Simulation summary

PBE run on ordered Ti0.5Zr0.5N [P-6m2], in the HfZrN2 lattice finished: density of electronic states g(E) within roughly 0.2 eV on either side of the Fermi level = 0.644 states/eV per atom, mean carrier speed at the Fermi energy = 2.664 10⁵ m/s, spin polarization P close to the Fermi level = 28.04 %, largest local spin magnetic moment μ_spin = 0.410 μ_B